DFT results

LDA run on V2WFe2 in R-3m finished: theoretical band gap = 0.00 eV
HSE06 run on rhombohedral SnIn2FeO6 in R-3, no spin (remark: doubtful) finished: theoretical band gap = 0.24 eV